We ran G0W0@r²SCAN on gamma-tritin tetranitride and found that its excess of the least direct gap over the band gap by G0W0 from r2SCAN is 0.00 eV.
When BaThS6 (space group Pm-3) (start: r²SCAN) is calculated with G0W0@r²SCAN, the excess of the least direct gap over the band gap by G0W0 from r2SCAN is 0.07 eV.
We ran G0W0@r²SCAN on As2Rb2Si (space group #72) and found that its excess of the least direct gap over the band gap by G0W0 from r2SCAN is 0.39 eV.